Calculated properties

According to transition-state theory on optB88-vdW//r2SCAN+rVV10 (no better than guessing on published processes), the initial uptake of HfCl4 with no inhibitor on bare Cu(111) versus hydroxylated rutile SnO2(110), with 4.7 terminal OH and 4.7 bridging OH per nm² (P_prec = 10 Pa) (remark: r2SCAN+rVV10 missed its lab check on sticking probabilities; first steps on ideal surfaces, not a film's selectivity; the limits are for a further step that takes 1 s or no time; this approach missed its lab check on selectivity; uptake on SnO2 may be too high) has a lower limit of log10 of the uptake rate on Cu(111) over that on SnO2 (150 °C) of -8.1, a lower limit of log10 of the uptake rate on Cu(111) over that on SnO2 (250 °C) of -9.6, a lower limit of log10 of the uptake rate on Cu(111) over that on SnO2 (350 °C) of -10.6, a upper limit of log10 of the uptake rate on Cu(111) over that on SnO2 (150 °C) of 0.0, a upper limit of log10 of the uptake rate on Cu(111) over that on SnO2 (250 °C) of 0.0 and a upper limit of log10 of the uptake rate on Cu(111) over that on SnO2 (350 °C) of 0.0.